DFT results

NbSb2(20-1)/BaMoO4(101) interface; r2SCAN+rVV10 (remark: this method failed a lab check: work of separation); separation work: 0.340 J/m²
Hf(0001)/Pt(111) interface; r2SCAN+rVV10; separation work: 6.13 J/m²; shortest nearest-neighbor distance across the interface: 2.52 angstrom; work function difference (film minus the substrate): -1.27 eV